{"compound": "titanium silicide (TiSi₂)", "space_group": "Cmcm", "system": "Ag impurity, chemical potentials bounded by the elemental phases or spontaneous vacancy formation, competing compounds not considered", "method": "RPBE on r²SCAN geometries", "remark": "not checked against measurements", "Ti-rich equilibrium activation enthalpy of interstitial diffusion, with its most stable site as the zero of energy [eV]": 5.83, "Si-rich equilibrium activation enthalpy of interstitial diffusion, with its most stable site as the zero of energy [eV]": 5.14}
{"compound": "WN", "space_group": "Pm-3m", "system": "dissolved V, rich limits set by the pure elements or spontaneous vacancies, ignoring other compounds", "method": "PBEsol on r²SCAN geometries", "remark": "not checked against measurements; this route is in doubt", "W-rich equilibrium activation enthalpy of interstitial diffusion, with its most stable site as the zero of energy [eV]": 6.69, "N-rich equilibrium activation enthalpy of interstitial diffusion, with its most stable site as the zero of energy [eV]": 6.69}